Calculated properties

MnCr2O8 (space group P-3)
functional: r2SCAN
remark: doubtful
hole effective mass m_h* harmonically averaged over directions: 4.009 m_0

copper(II) molybdate-III(010) surface, 4.8-Å-thick slab
functional: r2SCAN
remark: not the ground state
specific surface energy: 0.44 J/m^2

V2CoPd (space group P4/mmm)
functional: PBEsol
bulk elastic modulus: 235 GPa

In2HfSe3 (space group P21/m), two-dimensional (2D) nanosheet, number of layers: 2
functional: rVV10
cleaving energy: 0.53 J/m^2

FeCo6Ga3(010) surface (space group P21/m), 4.0-Å-thick slab
functional: SevenNet-l3i5 (machine-learned potential)
specific surface energy: 1.44 J/m^2

lanthanum stannate pyrochlore, arsenic on the oxygen site (next to 4 La), sublattice concentration 1/28
functional: r2SCAN
substitution energy: 11.56 eV

Hf3Rh3Ni2B (space group P-62m), neutral Hf-on-Rh antisite, 27-atom cell
functional: HSE06
density of states within about 0.4 eV of the Fermi energy: 0.259 states/eV per atom

MgYAu4Zn2, thin film exposing the (11-20) face, ca. 9 Å thick, outermost gold exchanged for copper
functional: HISS
density of states within about 0.2 eV of the Fermi energy: 0.314 states/eV per atom

palladium diselenide (PdSe2) (space group Pa-3), titanium on the palladium site, sublattice concentration 1/8
functional: PBEsol
density of states within about 0.4 eV of the Fermi energy: 0.632 states/eV per atom

Cd2SnBr6 (space group C2/m), two-dimensional (2D) nanosheet, 1L
functional: PET-MAD-S 1.6+D3(BJ) (machine-learned potential)
cleaving energy: 0.21 J/m^2

Ni2AuCu8 (space group C2/m)
functional: PBEsol
enthalpy of formation: 0.00 eV per atom

Ca3SbBr3 (space group Pm-3m), tin on the antimony site, sublattice concentration 1/4
functional: AM05
remark: doubtful: it includes the strain energy of another functional's geometry
substitution energy: 2.19 eV

Ta5WCN5 (space group Pm), fluorine on the nitrogen site (site 1 of 5), sublattice concentration 1/10
functional: r2SCAN
density of states within about 0.4 eV of the Fermi energy: 0.273 states/eV per atom

Ru5Pt7 (space group Cm), neutral missing ruthenium atom (site 1 of 5), Pt-rich limit, 36-atom supercell
functional: HSE06
remark: doubtful: it includes the strain energy of another functional's geometry
energy of formation: 1.14 eV

W2Cr2CN3 (space group P-6m2), neutral interstitial carbon, simulation box of 32 atoms
functional: LAK
density of states within about 0.4 eV of the Fermi energy: 0.544 states/eV per atom

In2PAs (space group P3m1)
functional: r2SCAN
a: 4.238 angstrom
lattice parameter c: 27.86 angstrom

SrIrZnGa (space group R3m), neutral Ir vacancy, 32-atom cell, from the pure elements
functional: r2SCAN
energy of formation: 1.37 eV

TiAuAl (space group I4mm), silicon on the aluminum site, sublattice concentration 1/9
functional: PBEsol
density of states within about 0.4 eV of the Fermi energy: 0.559 states/eV per atom

Cu3Al (space group Pmmn), magnesium on the aluminum site, sublattice concentration 1/8
functional: r²SCAN+SOC
density of states within about 0.4 eV of the Fermi energy: 0.295 states/eV per atom

Y3RuAl3Sn2 (space group P31m), neutral ruthenium-on-aluminum antisite defect, 27-atom cell, chemical potentials of the pure elements
functional: r2SCAN
energy of formation: 1.41 eV

Sr3Bi2S4Te2 (space group R-3m), neutral missing sulfur atom (next to 6 Sr), 33-atom cell, chemical potentials of the pure elements
functional: r²SCAN-L
remark: doubtful: it includes the strain energy of another functional's geometry
energy of formation: 5.12 eV

CaPS3, germanium on the phosphorus site in a sheet, sublattice concentration 1/6
functional: HSE06
a: 6.587 angstrom
thickness between the outermost atoms: 3.420 angstrom
relative change in area per atom: 0.826 %

SrPdIn4(100) surface (space group P21/m), 13.2-Å-thick slab
functional: PBEsol
vacuum work function: 3.53 eV

Zn2Au10Ga9Sb9 (space group P31m), close dopant pair
functional: PBEsol
density of states within about 0.4 eV of the Fermi energy: 0.363 states/eV per atom